The band of the symmetric C-H stretch of CH3 bonded to O (one mode per cell) at the reacting site after the step O-H* + SiMe3(OMe) → O-SiMe2(OMe)* + CH4 on α-cristobalite SiO$_{2}$(101) slab bearing 4.9 single silanols (≡Si-OH) per square nanometer of surface (in-plane cell area of 1.6 nm²) was studied in DFT-PBEsol (remark: not checked against measurements; the product may have lower forms; rough, from few k-points), where its infrared intensity per cell, sum of the two in-plane polarizations equals 9.6 km/mol.